At the optB88-vdW//rev-vdW-DF2 level, CH3O* dissociation to CH3* + O* at the (10-15) surface of ruthenium (remark: the same calculation in rev-vdW-DF2 missed its lab check) shows an activation barrier from the adsorbed reactant of 1.42 eV.
At the rev-vdW-DF2 level, dissociation of adsorbed H2 into 2 adsorbed H atoms on Rh(111) at an O precoverage of 7.9 nm⁻² (cell cross-section 1.01 nm^2) (remark: this method missed its lab check on clean surfaces' barriers; the layer rearranges into a higher form than its reference, and a lower one may exist; the search may have missed a lower arrangement of the layer; getting through the layer probably has a higher barrier) shows an activation barrier from the adsorbed reactant of 0.23 eV, a reverse activation barrier from the separately adsorbed products of 0.56 eV and an energy of the transition state relative to the gas-phase reactant of 0.16 eV.
At the RPBE//rev-vdW-DF2 level, the reaction Mo(CH2CHCH2)Cp(CO)2* → Mo(CH2CHCH)Cp(CO)2* + H* on Mo(110) precovered with 1.1 (Cp) per nm² (1.75 nm² cell) (remark: it may split as it lands) shows an activation barrier from the adsorbed reactant of 0.65 eV.
At the optB88-vdW//rev-vdW-DF2 level, the surface step Ir(CH3NC(CH3)NCH2)(CO)2* → Ir(CO)2* + CH3NC(CH3)NCH2* on the Ir(111) surface (remark: the same calculation in rev-vdW-DF2 missed its lab check) shows an activation barrier from the adsorbed reactant of 0.27 eV.